Simulation summary

Q: What does DFT (r2SCAN) give for an O atom (bonded to 2 In, 1 Ga and 1 Zn; 3.84 Å from the defect) at interstitial H (charge +1; as a hydroxyl; nearest metals Ga at 2.4 Å, Zn at 2.5 Å, In at 2.7 Å, Ga at 2.8 Å and In at 3.1 Å) in amorphous InGaZnO$_{4}$ (remark: not checked against measurements; a learned potential made the glass; without the cell's charged background, about 0.2 eV higher per unit of positive charge; with the core hole its sign may differ)?
A: The initial-state chemical shift of the O 1s binding energy from its mean in the defect-free film is 0.08 eV and the initial-state chemical shift of the O 1s XPS binding energy from the same atom's defect-free value is 0.00 eV.